1. OH-terminated amorphous SiO₂ (4.1 OH nm⁻²), reaction Ru(tmm)(CO)3 → Ru(tmm)(CO)2* + CO (Ru(tmm)(CO)3 = tricarbonyl(trimethylenemethane)ruthenium) at a full inhibitor layer of octylphosphonic acid (bound by OctPO3H2 + OH* → PC8H18O3* + H2O; 4.1 per nm²), less one molecule per cell,, at a gas pressure of 10 Pa, in a 1.45 nm² simulation cell: transition-state theory on optB88-vdW//r2SCAN+rVV10 (remark: not checked against measurements; a higher saddle may lie on the way; from a constrained structure, not a true saddle; one patch of a glass that a learned potential made; the reference layer relaxed to a lower form; the separated products may be too high; the slab has a lower form; with estimated vibrations) log10 of the net rate per site in s⁻¹, ignoring competing reactions (150 °C) -22.4, log10 of the net rate per site in s⁻¹, ignoring competing reactions (250 °C) -18.5, log10 of the net rate per site in s⁻¹, ignoring competing reactions (350 °C) -15.8
2. OH-terminated amorphous HfO₂ (6.7 OH nm⁻²), reaction O-H* + HfCp(NMe2)3 → O-Hf(C5H5)(NMe2)2* + HNMe2 (HfCp(NMe2)3 = (cyclopentadienyl)tris(dimethylamido)hafnium) at a full inhibitor layer of benzotriazole (bound by benzotriazole + OH* → C6H4N3* + H2O; 4.2 per nm²), at a gas pressure of 10 Pa, in a 1.19 nm² simulation cell: transition-state theory on r2SCAN+rVV10 (remark: not checked against measurements; a surface atom is drawn up, over an unknown barrier; from a constrained structure, not a true saddle; one patch of a glass that a learned potential made; the final products' energy is unknown; with estimated vibrations) log10 of the net rate per site in s⁻¹, ignoring competing reactions (150 °C) -49.9, log10 of the net rate per site in s⁻¹, ignoring competing reactions (250 °C) -41.8, log10 of the net rate per site in s⁻¹, ignoring competing reactions (350 °C) -36.2
3. bare W(110), reaction [C4H9S]* + HfCp(OMe)3 → OMe* + [C4H9S]Hf(C5H5)(OMe)2 (HfCp(OMe)3 = (cyclopentadienyl)trimethoxohafnium) at a full inhibitor layer of butanethiol (bound by BuSH → C4H9S* + ½ H2; 6.1 per nm²), less one molecule per cell,, 1.48 nm² cell, gas at 10 Pa: transition-state theory on r2SCAN+rVV10 (remark: not checked against measurements; from a constrained structure, not a true saddle; the final products' energy is unknown; the reference layer relaxed to a lower form; with estimated vibrations) log10 of the net rate per site in s⁻¹, ignoring competing reactions (150 °C) -39.1, log10 of the net rate per site in s⁻¹, ignoring competing reactions (250 °C) -33.1, log10 of the net rate per site in s⁻¹, ignoring competing reactions (350 °C) -28.9
4. clean (100)-oriented TiN surface, reaction [C2H5S]* + Ru(EtCp)2 → EtCp* + [C2H5S]Ru(EtCp) (Ru(EtCp)2 = bis(ethylcyclopentadienyl)ruthenium) at a full inhibitor layer of ethanethiol (bound by EtSH → C2H5S* + ½ H2; 5.0 per nm²), less one molecule per cell,, at a gas pressure of 10 Pa, in a 1.78 nm² simulation cell: transition-state theory on r2SCAN+rVV10 (remark: not checked against measurements; from a constrained structure, not a true saddle; with estimated vibrations) log10 of the net rate per site in s⁻¹, ignoring competing reactions (150 °C) -28.7, log10 of the net rate per site in s⁻¹, ignoring competing reactions (250 °C) -22.6, log10 of the net rate per site in s⁻¹, ignoring competing reactions (350 °C) -18.4
5. bare copper(111), reaction Ru(PhEt)(Et-chd) → Ru(PhEt)* + Et-chd* (Ru(PhEt)(Et-chd) = (1-ethyl-1,4-cyclohexadiene)(ethylbenzene)ruthenium) at a full inhibitor layer of butanethiol (bound by BuSH → C4H9S* + ½ H2; 6.1 per nm²), less one molecule per cell,, at a gas pressure of 10 Pa, in a 1.48 nm² simulation cell: transition-state theory on optB88-vdW//r2SCAN+rVV10 (remark: not checked against measurements; a surface atom is drawn up, over an unknown barrier; from a constrained structure, not a true saddle; its electronic state is in doubt; the final products' energy is unknown; the inhibitors move aside, over an unknown barrier; with estimated vibrations) log10 of the net rate per site in s⁻¹, ignoring competing reactions (150 °C) -33.1, log10 of the net rate per site in s⁻¹, ignoring competing reactions (250 °C) -26.7, log10 of the net rate per site in s⁻¹, ignoring competing reactions (350 °C) -22.3
6. bare ruthenium(0001), reaction HfCl4 → HfCl3* + Cl* at a full inhibitor layer of 1-octanethiol (bound by OctSH → C8H17S* + ½ H2; 5.7 per nm²), at a gas pressure of 10 Pa, in a 1.57 nm² simulation cell: transition-state theory on rev-vdW-DF2//r2SCAN+rVV10 (remark: not checked against measurements; from a constrained structure, not a true saddle; the final products' energy is unknown; the top may be a constrained point on the way into the layer; with estimated vibrations) log10 of the net rate per site in s⁻¹, ignoring competing reactions (150 °C) -39.3, log10 of the net rate per site in s⁻¹, ignoring competing reactions (250 °C) -31.9, log10 of the net rate per site in s⁻¹, ignoring competing reactions (350 °C) -26.8
7. amorphous Si3N4 with 4.3 NH2 and 4.3 NH per nm², reaction Mo(CO)6 → MoC6O6(NH2)* (in which the surface's Si-N bond parts, with what it took from the surface in brackets) at a full inhibitor layer of octylphosphonic acid (bound by OctPO3H2 + NH2* → PC8H18O3* + NH3; 4.3 per nm²), less one molecule per cell,, 1.16 nm² cell, gas at 10 Pa: transition-state theory on HSE06-D3(BJ)//r2SCAN+rVV10 (remark: not checked against measurements; from a constrained structure, not a true saddle; its edge-sharing tetrahedra may be unusually reactive; one patch of a glass that a learned potential made; the final products' energy is unknown; the reference layer relaxed to a lower form; the slab has a lower form; with estimated vibrations) log10 of the net rate per site in s⁻¹, ignoring competing reactions (150 °C) -48.8, log10 of the net rate per site in s⁻¹, ignoring competing reactions (250 °C) -39.5, log10 of the net rate per site in s⁻¹, ignoring competing reactions (350 °C) -33.2
8. Mo(110) surface covered by half a monolayer of oxygen on triply coordinated sites in a (2×1) pattern, reaction Ru(tmm)(CO)3 → RuC6H6O2* + CO* (Ru(tmm)(CO)3 = tricarbonyl(trimethylenemethane)ruthenium), at a gas pressure of 10 Pa, in a 1.12 nm² simulation cell: transition-state theory on rev-vdW-DF2//r2SCAN+rVV10 (remark: this method missed its lab check on sticking probabilities; a lower, reacted state exists; the product can fall back, so it assumes a further step that takes 1 s; with estimated vibrations) log10 of the net rate per site in s⁻¹, ignoring competing reactions (150 °C) -4.9, log10 of the net rate per site in s⁻¹, ignoring competing reactions (250 °C) -6.9, log10 of the net rate per site in s⁻¹, ignoring competing reactions (350 °C) -8.3, log10 of the net rate per site in s⁻¹, ignoring competing reactions (450 °C) -9.2
9. amorphous Al2O3 with 7.2 OH per nm², reaction O-H* + MoO2(acac)2 → O-MoO2(acac)* + Hacac (MoO2(acac)2 = bis(acetylacetonato)dioxomolybdenum) at a full inhibitor layer of acetylacetone (enol) (bound by Hacac + OH* → C5H7O2* + H2O; 3.6 per nm²), 1.11 nm² cell, gas at 10 Pa: transition-state theory on optB88-vdW//r2SCAN+rVV10 (remark: not checked against measurements; crowded by its periodic images; one patch of a glass that a learned potential made; the slab has a lower form; with estimated vibrations) log10 of the net rate per site in s⁻¹, ignoring competing reactions (150 °C) -21.1, log10 of the net rate per site in s⁻¹, ignoring competing reactions (250 °C) -18.0, log10 of the net rate per site in s⁻¹, ignoring competing reactions (350 °C) -15.8